formula	space group	case	functional	remark	calculated band gap E_g [eV]
SnPdNi5Sr2	Cm, No. 8	-	HSE06	-	0.0
strontium tungstate	P2/c, No. 13	-	DD-r²SCANH	-	5.7
Y3Pt	Pnma	(100) surface, 10.5 Å film	PBEsol	-	0.0
In4Rh2IrBa	R-3m, No. 166	(10-10) slab, 3.9 Å thick film	HSE06	-	0.0
Bi2PdLa	-	(101)-oriented film, approximately 8 Å thick, indexed in the ordered unit cell, with Pb on the outermost Bi sites	HSE06	-	0.0
GaNbF6	-	(001)-oriented film, around 13 Å in thickness, indices relative to the ordered structure's axes	WC	-	3.0
dipotassium ditelluride	P6_3/mmc, No. 194	(11-20) slab, 5.6 Å thick film	HSE06	-	1.9
AlBN2	R3m, No. 160	(11-20) slab, 7.1 Å thick film	HSE06	-	3.3
CoNi4Cu3	P3m1	(11-20) surface, 4.9 Å film	HSE06	-	0.0
Mn5Nb4Zr	P4/mmm, No. 123	(110) slab, 6.5 Å thick film	HSE06	-	0.0
AlCa2F8	C2/m, No. 12	-	HSE06	-	0.0
magnesium iodide	R-3m, No. 166	free-standing 2D crystal, 2L	HSE06+D3	-	4.5
AlInCu2S3Te	P1, No. 1	-	PBE0	-	2.5
HfTi4MoN6	C2/m	(100) surface, 9.1 Å film	r2SCAN	-	0.0
BaBF5	Pmn2_1, No. 31	(100) slab, 12.4 Å thick film	HSE06	-	8.5
cobalt tellurite	Pnma, No. 62	(001) slab, 10.5 Å thick film	r²SCAN+rVV10	not the ground state	1.4
SnCuAg2Te4	I-42m, No. 121	(100) slab, 12.2 Å thick film	PBEsol	-	0.0
Nb6Ag3Hg	Amm2	-	HISS	-	0.0
ScBiTe	P4/nmm	-	HSE06	-	0.0
BaGe3Te2Se2	Pm, No. 6	-	GW (G0W0@r²SCAN)	-	0.5
Ga2S5	C2/m	-	HSE06+D3(BJ)	-	2.2
GaRhV2	I4/mmm, No. 139	(100) slab, 6.2 Å thick film	HSE06	-	0.0
In3HfSc2	P4/mmm, No. 123	(101) slab, 6.1 Å thick film	HSE06	-	0.0
Cs2PdH2	Pnnm	(001) surface, 13.6 Å film	PBEsol	-	1.8